Formula  Case  Theory  Remark  Result
an isolated pair of neutral O and In atoms  lowest electronic state found, relative to the separate atoms  scalar-relativistic MP2  not checked against measurements  pair interaction energy at an interatomic distance of 0.5 Å 800.7 eV; pair interaction energy at an interatomic distance of 0.6 Å 443.6 eV; pair interaction energy at an interatomic distance of 0.7 Å 257.5 eV; pair interaction energy at an interatomic distance of 0.8 Å 155.3 eV; pair interaction energy at an interatomic distance of 0.9 Å 96.06 eV; pair interaction energy at an interatomic distance of 1 Å 59.70 eV
an isolated pair of neutral Ca and Rh atoms  lowest electronic state found, relative to the separate atoms  scalar-relativistic Hartree-Fock  not checked against measurements  pair interaction energy at an interatomic distance of 1.2 Å 45.95 eV; pair interaction energy at an interatomic distance of 1.3 Å 29.24 eV; pair interaction energy at an interatomic distance of 1.4 Å 18.61 eV; pair interaction energy at an interatomic distance of 1.5 Å 12.00 eV; pair interaction energy at an interatomic distance of 1.6 Å 7.990 eV; pair interaction energy at an interatomic distance of 1.8 Å 4.082 eV
isolated Kr⁰–I⁰ atom pair  lowest electronic state found, relative to the separate atoms  scalar-relativistic PBE0  not checked against measurements  pair interaction energy at an interatomic distance of 0.7 Å 964.3 eV; pair interaction energy at an interatomic distance of 0.8 Å 588.6 eV; pair interaction energy at an interatomic distance of 0.9 Å 372.0 eV; pair interaction energy at an interatomic distance of 1 Å 245.7 eV; pair interaction energy at an interatomic distance of 1.1 Å 167.9 eV; pair interaction energy at an interatomic distance of 1.2 Å 117.0 eV
isolated Ba⁰–Tl⁰ atom pair  lowest electronic state found, relative to the separate atoms  scalar-relativistic LDA  not checked against measurements  pair interaction energy at an interatomic distance of 0.4 Å 9396.3 eV; pair interaction energy at an interatomic distance of 0.45 Å 6601.2 eV; pair interaction energy at an interatomic distance of 0.5 Å 4794.6 eV; pair interaction energy at an interatomic distance of 0.6 Å 2661.3 eV; pair interaction energy at an interatomic distance of 0.7 Å 1543.3 eV; pair interaction energy at an interatomic distance of 0.8 Å 942.3 eV
an isolated pair of neutral Ni and Ta atoms  lowest electronic state found, relative to the separate atoms  scalar-relativistic MP2  not checked against measurements; lacks spin-orbit coupling, which matters here; less sure, as one determinant describes the pair poorly  pair interaction energy at an interatomic distance of 1 Å 129.3 eV; pair interaction energy at an interatomic distance of 1.1 Å 75.18 eV; pair interaction energy at an interatomic distance of 1.2 Å 42.73 eV
isolated W⁰–Au⁰ atom pair  lowest electronic state found, relative to the separate atoms  scalar-relativistic PBE0  not checked against measurements  pair interaction energy at an interatomic distance of 0.45 Å 7689.0 eV; pair interaction energy at an interatomic distance of 0.5 Å 5387.4 eV; pair interaction energy at an interatomic distance of 0.6 Å 2739.2 eV; pair interaction energy at an interatomic distance of 0.7 Å 1507.3 eV; pair interaction energy at an interatomic distance of 0.8 Å 865.8 eV; pair interaction energy at an interatomic distance of 0.9 Å 512.7 eV
an isolated pair of neutral Al and I atoms  lowest electronic state found, relative to the separate atoms  scalar-relativistic LDA  not checked against measurements  pair interaction energy at an interatomic distance of 1.2 Å 55.40 eV; pair interaction energy at an interatomic distance of 1.3 Å 37.97 eV; pair interaction energy at an interatomic distance of 1.4 Å 25.45 eV; pair interaction energy at an interatomic distance of 1.5 Å 16.34 eV; pair interaction energy at an interatomic distance of 1.6 Å 9.750 eV; pair interaction energy at an interatomic distance of 1.8 Å 1.726 eV
isolated K⁰–Co⁰ atom pair  lowest electronic state found, relative to the separate atoms  scalar-relativistic Hartree-Fock  not checked against measurements  pair interaction energy at an interatomic distance of 0.5 Å 986.8 eV; pair interaction energy at an interatomic distance of 0.6 Å 536.5 eV; pair interaction energy at an interatomic distance of 0.7 Å 294.0 eV; pair interaction energy at an interatomic distance of 0.8 Å 171.8 eV; pair interaction energy at an interatomic distance of 0.9 Å 107.2 eV; pair interaction energy at an interatomic distance of 1 Å 70.56 eV
isolated Co⁰–Rh⁰ atom pair  lowest electronic state found, relative to the separate atoms  scalar-relativistic Hartree-Fock  not checked against measurements  pair interaction energy at an interatomic distance of 0.7 Å 551.0 eV; pair interaction energy at an interatomic distance of 0.8 Å 313.8 eV; pair interaction energy at an interatomic distance of 0.9 Å 187.0 eV; pair interaction energy at an interatomic distance of 1 Å 115.0 eV; pair interaction energy at an interatomic distance of 1.1 Å 72.68 eV; pair interaction energy at an interatomic distance of 1.2 Å 47.30 eV
isolated Ar⁰–Hg⁰ atom pair  lowest electronic state found, relative to the separate atoms  scalar-relativistic ωB97M-V  not checked against measurements  pair interaction energy at an interatomic distance of 0.7 Å 677.4 eV; pair interaction energy at an interatomic distance of 0.8 Å 408.2 eV; pair interaction energy at an interatomic distance of 0.9 Å 253.5 eV; pair interaction energy at an interatomic distance of 1 Å 163.1 eV; pair interaction energy at an interatomic distance of 1.1 Å 108.1 eV; pair interaction energy at an interatomic distance of 1.2 Å 73.11 eV
isolated O⁰–Ir⁰ atom pair  lowest electronic state found, relative to the separate atoms  scalar-relativistic Hartree-Fock  not checked against measurements  pair interaction energy at an interatomic distance of 0.2 Å 9602.4 eV; pair interaction energy at an interatomic distance of 0.25 Å 5915.8 eV; pair interaction energy at an interatomic distance of 0.3 Å 3835.2 eV; pair interaction energy at an interatomic distance of 0.35 Å 2556.5 eV; pair interaction energy at an interatomic distance of 0.4 Å 1766.2 eV; pair interaction energy at an interatomic distance of 0.45 Å 1259.1 eV
isolated O⁰–Cu⁰ atom pair  lowest electronic state found, relative to the separate atoms  scalar-relativistic PBE0  not checked against measurements  pair interaction energy at an interatomic distance of 0.125 Å 11083.4 eV; pair interaction energy at an interatomic distance of 0.15 Å 7987.2 eV; pair interaction energy at an interatomic distance of 0.2 Å 4519.7 eV; pair interaction energy at an interatomic distance of 0.25 Å 2809.2 eV; pair interaction energy at an interatomic distance of 0.3 Å 1880.3 eV; pair interaction energy at an interatomic distance of 0.35 Å 1309.9 eV
an isolated pair of neutral Cr and Sr atoms  lowest electronic state found, relative to the separate atoms  scalar-relativistic PBE0  not checked against measurements  pair interaction energy at an interatomic distance of 1.2 Å 49.44 eV; pair interaction energy at an interatomic distance of 1.3 Å 32.33 eV; pair interaction energy at an interatomic distance of 1.4 Å 21.34 eV; pair interaction energy at an interatomic distance of 1.5 Å 14.29 eV; pair interaction energy at an interatomic distance of 1.6 Å 9.831 eV; pair interaction energy at an interatomic distance of 1.8 Å 5.026 eV
an isolated pair of neutral N and Hg atoms  lowest electronic state found, relative to the separate atoms  scalar-relativistic r²SCAN  not checked against measurements  pair interaction energy at an interatomic distance of 0.5 Å 882.8 eV; pair interaction energy at an interatomic distance of 0.6 Å 489.4 eV; pair interaction energy at an interatomic distance of 0.7 Å 279.4 eV; pair interaction energy at an interatomic distance of 0.8 Å 165.1 eV; pair interaction energy at an interatomic distance of 0.9 Å 100.4 eV; pair interaction energy at an interatomic distance of 1 Å 62.00 eV
isolated Ga⁰–Cs⁰ atom pair  lowest electronic state found, relative to the separate atoms  scalar-relativistic ωB97M-V  not checked against measurements  pair interaction energy at an interatomic distance of 1.3 Å 59.35 eV; pair interaction energy at an interatomic distance of 1.4 Å 41.43 eV; pair interaction energy at an interatomic distance of 1.5 Å 29.07 eV; pair interaction energy at an interatomic distance of 1.6 Å 20.49 eV; pair interaction energy at an interatomic distance of 1.8 Å 10.28 eV; pair interaction energy at an interatomic distance of 2 Å 5.124 eV
isolated Fe⁰–Sr⁰ atom pair  lowest electronic state found, relative to the separate atoms  scalar-relativistic CCSD(T)  not checked against measurements  pair interaction energy at an interatomic distance of 0.35 Å 4455.7 eV; pair interaction energy at an interatomic distance of 0.4 Å 3072.1 eV; pair interaction energy at an interatomic distance of 0.45 Å 2205.4 eV; pair interaction energy at an interatomic distance of 0.5 Å 1616.7 eV; pair interaction energy at an interatomic distance of 0.8 Å 301.8 eV; pair interaction energy at an interatomic distance of 0.9 Å 175.6 eV
isolated Na⁰–In⁰ atom pair  lowest electronic state found, relative to the separate atoms  scalar-relativistic CCSD(T)  not checked against measurements  pair interaction energy at an interatomic distance of 0.2 Å 9783.6 eV; pair interaction energy at an interatomic distance of 0.25 Å 6013.6 eV; pair interaction energy at an interatomic distance of 0.3 Å 3963.1 eV; pair interaction energy at an interatomic distance of 0.35 Å 2766.0 eV; pair interaction energy at an interatomic distance of 0.4 Å 1984.7 eV; pair interaction energy at an interatomic distance of 0.45 Å 1434.2 eV
an isolated pair of neutral Be and Cl atoms  lowest electronic state found, relative to the separate atoms  scalar-relativistic Hartree-Fock  not checked against measurements  pair interaction energy at an interatomic distance of 1.3 Å 2.207 eV; pair interaction energy at an interatomic distance of 1.4 Å -0.520 eV; pair interaction energy at an interatomic distance of 1.5 Å -2.158 eV
an isolated pair of neutral Xe and Au atoms  lowest electronic state found, relative to the separate atoms  scalar-relativistic Hartree-Fock  not checked against measurements  pair interaction energy at an interatomic distance of 2.6 Å 0.896 eV; pair interaction energy at an interatomic distance of 2.8 Å 0.560 eV
isolated V⁰–Ge⁰ atom pair  lowest electronic state found, relative to the separate atoms  scalar-relativistic MP2  not checked against measurements  pair interaction energy at an interatomic distance of 1.4 Å 15.72 eV; pair interaction energy at an interatomic distance of 1.5 Å 9.267 eV; pair interaction energy at an interatomic distance of 1.6 Å 5.777 eV; pair interaction energy at an interatomic distance of 1.8 Å 0.955 eV; pair interaction energy at an interatomic distance of 2 Å -0.295 eV
isolated Si⁰–Nb⁰ atom pair  lowest electronic state found, relative to the separate atoms  scalar-relativistic r²SCAN  not checked against measurements  pair interaction energy at an interatomic distance of 1.8 Å -0.033 eV; pair interaction energy at an interatomic distance of 2 Å -2.151 eV
isolated N⁰–Na⁰ atom pair  lowest electronic state found, relative to the separate atoms  scalar-relativistic Hartree-Fock  not checked against measurements  pair interaction energy at an interatomic distance of 0.07 Å 10042.4 eV; pair interaction energy at an interatomic distance of 0.1 Å 5975.4 eV; pair interaction energy at an interatomic distance of 0.125 Å 4191.9 eV; pair interaction energy at an interatomic distance of 0.15 Å 3084.8 eV; pair interaction energy at an interatomic distance of 0.2 Å 1862.9 eV; pair interaction energy at an interatomic distance of 0.25 Å 1233.1 eV
isolated Tc⁰–Ir⁰ atom pair  lowest electronic state found, relative to the separate atoms  scalar-relativistic ωB97M-V  not checked against measurements; lacks spin-orbit coupling, which matters here  pair interaction energy at an interatomic distance of 1.8 Å 0.010 eV; pair interaction energy at an interatomic distance of 2 Å -1.828 eV
an isolated pair of neutral Sc and Zn atoms  lowest electronic state found, relative to the separate atoms  scalar-relativistic PBE0  not checked against measurements  pair interaction energy at an interatomic distance of 1.8 Å 4.201 eV; pair interaction energy at an interatomic distance of 2 Å 1.973 eV; pair interaction energy at an interatomic distance of 2.2 Å 0.859 eV; pair interaction energy at an interatomic distance of 2.4 Å 0.361 eV; pair interaction energy at an interatomic distance of 2.6 Å 0.198 eV
an isolated pair of neutral N and As atoms  lowest electronic state found, relative to the separate atoms  scalar-relativistic Hartree-Fock  not checked against measurements  pair interaction energy at an interatomic distance of 0.9 Å 63.23 eV; pair interaction energy at an interatomic distance of 1 Å 36.45 eV; pair interaction energy at an interatomic distance of 1.1 Å 19.74 eV; pair interaction energy at an interatomic distance of 1.2 Å 9.766 eV; pair interaction energy at an interatomic distance of 1.3 Å 4.135 eV; pair interaction energy at an interatomic distance of 1.4 Å 1.248 eV
isolated K⁰–Re⁰ atom pair  lowest electronic state found, relative to the separate atoms  scalar-relativistic r²SCAN  not checked against measurements  pair interaction energy at an interatomic distance of 0.3 Å 8181.1 eV; pair interaction energy at an interatomic distance of 0.35 Å 5469.3 eV; pair interaction energy at an interatomic distance of 0.4 Å 3766.4 eV; pair interaction energy at an interatomic distance of 0.45 Å 2643.1 eV; pair interaction energy at an interatomic distance of 0.5 Å 1898.5 eV; pair interaction energy at an interatomic distance of 0.6 Å 1049.9 eV
isolated He⁰–Hf⁰ atom pair  lowest electronic state found, relative to the separate atoms  scalar-relativistic LDA  not checked against measurements  pair interaction energy at an interatomic distance of 0.1 Å 8957.9 eV; pair interaction energy at an interatomic distance of 0.125 Å 6135.7 eV; pair interaction energy at an interatomic distance of 0.15 Å 4400.3 eV; pair interaction energy at an interatomic distance of 0.2 Å 2448.2 eV; pair interaction energy at an interatomic distance of 0.25 Å 1479.7 eV; pair interaction energy at an interatomic distance of 0.3 Å 959.9 eV
isolated He⁰–Li⁰ atom pair  lowest electronic state found, relative to the separate atoms  scalar-relativistic Hartree-Fock  not checked against measurements  pair interaction energy at an interatomic distance of 0.25 Å 138.7 eV; pair interaction energy at an interatomic distance of 0.3 Å 103.0 eV; pair interaction energy at an interatomic distance of 0.35 Å 78.76 eV; pair interaction energy at an interatomic distance of 0.4 Å 61.11 eV; pair interaction energy at an interatomic distance of 0.45 Å 47.75 eV; pair interaction energy at an interatomic distance of 0.5 Å 37.43 eV
isolated Ar⁰–Lu⁰ atom pair  lowest electronic state found, relative to the separate atoms  scalar-relativistic r²SCAN  not checked against measurements  pair interaction energy at an interatomic distance of 0.3 Å 7448.3 eV; pair interaction energy at an interatomic distance of 0.35 Å 4967.8 eV; pair interaction energy at an interatomic distance of 0.4 Å 3434.5 eV; pair interaction energy at an interatomic distance of 0.45 Å 2414.7 eV; pair interaction energy at an interatomic distance of 0.5 Å 1723.3 eV; pair interaction energy at an interatomic distance of 0.6 Å 937.6 eV
an isolated pair of neutral S and Tc atoms  lowest electronic state found, relative to the separate atoms  scalar-relativistic r²SCAN  not checked against measurements  pair interaction energy at an interatomic distance of 0.6 Å 727.8 eV; pair interaction energy at an interatomic distance of 0.7 Å 444.7 eV; pair interaction energy at an interatomic distance of 0.8 Å 277.6 eV
isolated S⁰–Ni⁰ atom pair  lowest electronic state found, relative to the separate atoms  scalar-relativistic ωB97M-V  not checked against measurements  pair interaction energy at an interatomic distance of 1.1 Å 32.85 eV; pair interaction energy at an interatomic distance of 1.2 Å 19.37 eV; pair interaction energy at an interatomic distance of 1.3 Å 10.65 eV; pair interaction energy at an interatomic distance of 1.4 Å 4.954 eV; pair interaction energy at an interatomic distance of 1.5 Å 1.297 eV; pair interaction energy at an interatomic distance of 1.6 Å -0.968 eV
isolated Be⁰–Zr⁰ atom pair  lowest electronic state found, relative to the separate atoms  scalar-relativistic LDA  not checked against measurements  pair interaction energy at an interatomic distance of 1.4 Å 4.411 eV; pair interaction energy at an interatomic distance of 1.5 Å 2.711 eV; pair interaction energy at an interatomic distance of 1.6 Å 1.494 eV; pair interaction energy at an interatomic distance of 1.8 Å -0.033 eV; pair interaction energy at an interatomic distance of 2 Å -0.975 eV; pair interaction energy at an interatomic distance of 2.2 Å -1.470 eV